{"compound": "rhombohedral Sc4AgZn2Al", "space_group": "No. 166", "system": "(10-10) surface plane, 4.1 Å slab", "method": "HSE06", "density of states within about 0.2 eV of the Fermi level [states/eV per atom]": 0.803}
{"compound": "tetragonal Hf3RuPd2", "space_group": "No. 123", "system": "(110) surface plane, 9.0 Å slab", "method": "r²SCAN", "density of states within about 0.2 eV of the Fermi level [states/eV per atom]": 0.669}
{"compound": "tetragonal Hf5NbRu4", "space_group": "No. 123", "method": "r2SCAN+rVV10", "density of states within about 0.2 eV of the Fermi level [states/eV per atom]": 0.427}
{"compound": "orthorhombic Ti3MoPt", "space_group": "No. 63", "system": "(001) surface plane, 6.6 Å slab", "method": "r²SCAN", "density of states within about 0.2 eV of the Fermi level [states/eV per atom]": 0.875}
{"compound": "orthorhombic MgRhSi2", "space_group": "No. 63", "system": "(010) surface plane, 4.5 Å slab", "method": "v2-sregTM", "density of states within about 0.2 eV of the Fermi level [states/eV per atom]": 0.778}
{"compound": "BaRh2GeP", "system": "slab model of the (100) surface, about 8 Å thick, with iridium in place of the outermost rhodium", "method": "PBEsol", "density of states within about 0.2 eV of the Fermi level [states/eV per atom]": 0.553}
{"compound": "rhombohedral Ti2Mo3", "space_group": "No. 166", "system": "(11-20) surface plane, 6.6 Å slab", "method": "PBEsol", "density of states within about 0.2 eV of the Fermi level [states/eV per atom]": 1.139}
{"compound": "monoclinic CaZr5N6", "space_group": "No. 12", "system": "(010) surface plane, 14.6 Å slab", "method": "HSE06", "density of states within about 0.2 eV of the Fermi level [states/eV per atom]": 0.259}
{"compound": "hexagonal VSn2", "space_group": "No. 180", "system": "(0001) surface plane, 4.9 Å slab", "method": "HSE12", "remark": "doubtful", "density of states within about 0.2 eV of the Fermi level [states/eV per atom]": 0.391}
{"compound": "tetragonal MgCo3Al2", "space_group": "No. 123", "system": "(110) surface plane, 4.0 Å slab", "method": "LDA", "density of states within about 0.2 eV of the Fermi level [states/eV per atom]": 1.310, "spin polarisation near the Fermi level [%]": -52.16, "largest spin moment on one atom [μB]": 1.134}
{"compound": "hexagonal TiRhGe", "space_group": "No. 194", "method": "LDA", "density of states within about 0.2 eV of the Fermi level [states/eV per atom]": 0.656}
{"compound": "orthorhombic TiRh5", "space_group": "No. 65", "system": "(100) surface plane, 5.7 Å slab", "method": "PBEsol", "density of states within about 0.2 eV of the Fermi level [states/eV per atom]": 1.475}
{"compound": "cubic Ca2PdAu", "space_group": "No. 225", "system": "(110) surface plane, 12.5 Å slab", "method": "PBEsol", "remark": "doubtful", "density of states within about 0.2 eV of the Fermi level [states/eV per atom]": 0.533}
{"compound": "tetragonal PdIn2", "space_group": "No. 140", "system": "(100) surface plane, 9.8 Å slab", "method": "PBEsol", "density of states within about 0.2 eV of the Fermi level [states/eV per atom]": 0.395}
{"compound": "NbW", "system": "slab model of the (111) surface, about 7 Å thick, with molybdenum in place of the outermost niobium", "method": "PBEsol", "density of states within about 0.2 eV of the Fermi level [states/eV per atom]": 0.949}
{"compound": "rhombohedral LaNiCuGa", "space_group": "No. 160", "method": "LDA", "density of states within about 0.2 eV of the Fermi level [states/eV per atom]": 0.715, "mean Fermi velocity [10⁵ m/s]": 3.837}
{"compound": "orthorhombic palladium monosilicide", "system": "(110) surface plane, 7.3 Å slab", "method": "r²SCAN", "density of states within about 0.2 eV of the Fermi level [states/eV per atom]": 0.288}
{"compound": "cubic LaYInGa", "space_group": "No. 216", "system": "(110) surface plane, 5.3 Å slab", "method": "optB88-vdW", "density of states within about 0.2 eV of the Fermi level [states/eV per atom]": 1.143}
{"compound": "Y3Ag8", "system": "(001) film, about 11 Å thick ({210} on the underlying cubic axes)", "method": "PBEsol", "density of states within about 0.2 eV of the Fermi level [states/eV per atom]": 0.527}
{"compound": "tetragonal ZrTaIr2", "space_group": "No. 123", "system": "(110) surface plane, 4.2 Å slab", "method": "r2SCAN+SOC", "density of states within about 0.2 eV of the Fermi level [states/eV per atom]": 0.941}
{"compound": "orthorhombic NiAu6Cu5", "space_group": "No. 71", "system": "(001) surface plane, 11.9 Å slab", "method": "LDA", "density of states within about 0.2 eV of the Fermi level [states/eV per atom]": 0.372}
{"compound": "Ca6NiAs2", "space_group": "P-62m", "system": "(10-10) surface, 6.8 Å film", "method": "r2SCAN+rVV10", "density of states within about 0.2 eV of the Fermi level [states/eV per atom]": 0.631}
{"compound": "monoclinic AgGeSeS2", "space_group": "No. 12", "system": "atomically thin sheet, 2 monolayers", "method": "LDA", "density of states within about 0.2 eV of the Fermi level [states/eV per atom]": 0.550}
{"compound": "orthorhombic Au2Ag", "space_group": "No. 63", "system": "(100) surface plane, 8.2 Å slab", "method": "WC", "density of states within about 0.2 eV of the Fermi level [states/eV per atom]": 0.296}